Calculated properties

r²SCAN predicts that (101) cleavage of tetragonal RuO₂ (P4₂/mnm) (rutile phase, oxygen termination on both faces, cut through a 0.99 Å interlayer gap) (remark: not checked against measurements; alternating moments, which are left out, would lower it) has an unrelaxed cleavage energy (total for both faces) of 3.87 J m-2, a maximum traction under rigid separation of 38.3 GPa, an opening δ at σ_max of 0.37 Å and an unrelaxed cleavage energy per broken bond of 1.47 eV.

RPBE on rescaled r²SCAN geometries gives (001) cleavage of orthorhombic Mo₂C (Pbcn) (ζ-Fe₂N-type (a < c < b), cleaved within a layer whose atoms are divided between the two surfaces, C termination on both) (remark: not checked against measurements; this cut was chosen for its relaxed work, and a flat one may break fewer bonds) an unrelaxed cleavage energy (total for both faces) of 6.61 J m-2 and an ideal cleavage strength (rigid separation, estimated at the opening where the r2SCAN stress peaks) of 46.9 GPa.

r²SCAN gives cleavage on the (211) plane of CoAl (Pm-3m) (cut between atomic planes 1.15 Å apart, with Co and Al outermost on both sides) (remark: not checked against measurements; alternating moments, which are left out, would lower it) an unrelaxed cleavage energy (total for both faces) of 6.04 J m-2, a maximum traction under rigid separation of 39.4 GPa, an opening δ at σ_max of 0.6 Å and an unrelaxed cleavage energy per broken bond of 0.46 eV.

PBEsol on rescaled r²SCAN geometries gives (0001) cleavage of hexagonal Al₃Ir (P6₃/mmc) (Na₃As-type structure, cleaved across a 1.24 Å interplanar gap, Al-terminated on both faces) (remark: not checked against measurements) an unrelaxed cleavage energy (total for both faces) of 3.34 J m-2 and an ideal cleavage strength (rigid separation, estimated at the opening where the r2SCAN stress peaks) of 23.0 GPa.